Ba6SrCa2Zn3 (Cmm2, #35) ((001) plane strained biaxially by +1.5%) was studied in HSE, where its V/N equals 46.9 Å^3/atom.
K2CuGaF6 (C2/m, #12) was studied in PBEsol+D3(BJ), where its static ε_r equals 4.4.